Q: What does optB86b-vdW on r²SCAN geometries give for Pt diffusion by exchange with a vacancy in tetragonal MoSi₂ (molybdenum silicide) (I4/mmm) (on Si's site, paired with a vacancy of Si) (remark: the same calculation in r2SCAN missed its lab check; may not be converged with the cell's size; an upper bound)?
A: The diffusion activation energy at constant vacancy concentration is 0.56 eV.

Task: estimate the LDA result for GaN (wurtzite), Gd content 50% of cation sites (stress-free, one quasi-random Ga24Gd24N48 cell, lowest unconstrained path found for polarization reversal in 48 formula units) (remark: not checked against measurements).
Answer: energy barrier to polarisation reversal, ΔE_b 42.0 meV per formula unit